DFT results

GaN(10-10) clean surface, reaction N2H4(g) → N2H3* + H* (dissociative adsorption; N2H3 goes to the Ga atom and H to the N atom) at two bonded surface atoms (bare Ga and bare N), 1.32 nm² supercell by HSE06-D3(BJ)//r2SCAN+rVV10 (remark: r2SCAN+rVV10 missed its lab check on barriers) → Ea (relative to the adsorbed state) 0.63 eV, saddle-point energy relative to the separated reactants -1.47 eV, energy barrier of the reverse step 1.66 eV